Formula, Space group, System, Method, Result
orthorhombic YFeO3, "Pnma, No. 62", "(001) slab, outermost layer 2 O, subsurface O", r2SCAN+U, moment within spheres of topmost atoms (Fe) 3.79 μB
Y3VO5(OH)3, "P21/m, No. 11", "(12-1) slab, outermost layer H (out of O3H2), subsurface OH, O3H (out of O3H2) and VO", r2SCAN+U, moment within spheres of topmost atoms (V) 0.71 μB
Na3VF6, P21/c, "(001) surface, ending in Na over F", r2SCAN+U, moment within spheres of topmost atoms (V) 1.51 μB
Mo2MnB2, P4/mbm, "(100) surface, ending in half a plane of Mn over B", r2SCAN, moment within spheres of topmost atoms (Mn) 4.00 μB
Co5Ge3, "Cmmm, No. 65", "(110) slab, outermost layer half a plane of CoGe, subsurface Co", r2SCAN, moment within spheres of topmost atoms (Co) 1.70 μB
Zr2CoH5, "P4/ncc, No. 130", "(100) slab, outermost layer H, subsurface Zr", r2SCAN, moment within spheres of topmost atoms (Co) 0.95 μB
Fe5C2, C2/c, "(310) surface, ending in C over Fe", r2SCAN, moment within spheres of topmost atoms (Fe) 2.63 μB
Ni2Pt7, "P-31m, No. 162", "(10-10) slab, outermost layer NiPt2, subsurface 3 Pt", r2SCAN, moment within spheres of topmost atoms (Ni) 1.27 μB